Calculated properties

At the optB88-vdW//rev-vdW-DF2 level, the reaction MoBr* → Mo* + Br* on Si-terminated tetragonal MoSi2(112) (remark: the same calculation in rev-vdW-DF2 missed its lab check) shows an activation barrier from the adsorbed reactant of 0.92 eV.